Calculated properties

At the HSE level, interstitial C near the interface of SiO2 on 4H-SiC(1-100) (2.4 Å into the 4H-SiC from interface 1, bonded to 1 C + 2 Si at charge +2, bonded to 1 C + 3 Si at charge -2) (remark: one site in one model; the defect moves or rebonds away from this site; its depth differs with its charge; this method missed its lab check; includes rebonding) shows a Franck–Condon level for +1 → 0 above the valence band top of 4H-SiC of 2.17 eV, a relaxation energy after the vertical transition from charge +1 to 0 of 0.79 eV, a Franck–Condon level for 0 → +1 above the valence band top of 4H-SiC of 0.46 eV, a relaxation energy after the vertical transition from charge 0 to +1 of 0.92 eV and a mass-weighted structural difference between the equilibrium geometries in charge states +1 and 0 of 6.8 amu^½ Å.